Computed values

With r2SCAN+rVV10, we obtain for a Cl atom (bonded to Mo) of intact adsorbed MoCl5 on pristine aluminum (111) substrate (adsorption density 0.91 nm⁻²) (remark: may be in another magnetic state) a d_Cl-Mo of 2.33 angstrom and a z coordinate relative to the highest non-hydrogen atom of the slab without adsorbate of 4.9 angstrom.
With HSE06, we obtain for Cu incorporated on the Zn sublattice in sphalerite zinc selenide (μ_tot(q = 0) = 1 μB, μ_tot(q = -1) = 0 μB) (remark: such values missed their lab check) a structural relaxation energy of the q = 0 state from the atomic positions of the q = -1 state of 0.19 eV, a Huang-Rhys parameter for charge state 0, from the relaxed geometry of charge state -1 of 12, a 1D effective phonon energy ħΩ, charge 0, 0/-1 CCD of 13 meV, a structural relaxation energy of the q = -1 state from the atomic positions of the q = 0 state of 0.21 eV, a Huang-Rhys parameter for charge state -1, from the relaxed geometry of charge state 0 of 13 and a 1D effective phonon energy ħΩ, charge -1, 0/-1 CCD of 14 meV.
Calculations on a Zn atom (bonded to 4 O; 3.35 Å from the defect) at an O vacancy (charge +2; the missing O was bonded to 1 In, 1 Ga and 1 Zn; nearest metals Ga at 2.4 Å, In at 2.5 Å, Zn at 2.6 Å, Ga at 2.8 Å and Zn at 3.3 Å) in amorphous InGaZnO4 with a low mass density of 5.24 g cm⁻³ with r2SCAN (remark: not checked against measurements; a learned potential made the glass; without the cell's charged background, about 0.2 eV higher per unit of positive charge; with the core hole its sign may differ) yield a Zn 1s binding energy shift in the initial-state approximation, relative to the Zn mean in the pristine film of 0.34 eV and a Zn 1s binding energy shift in the initial-state approximation, relative to the same atom without the defect of 0.07 eV.
With RPBE//rev-vdW-DF2, we obtain for the reaction Si2Cl6* → SiCl2SiCl3* + Cl* on Si-terminated C54-TiSi2(111) precovered with 8.8 Cl per nm² (in-plane cell area 1.36 nm²) (remark: the layer has a lower arrangement that the search missed; the surface itself rearranges; counts from the reactant's rearranged layer; the search may have missed a lower arrangement of the layer; may include a further rebuilding of the surface) a transition-state energy referenced to the vapour-phase reactant of 3.45 eV.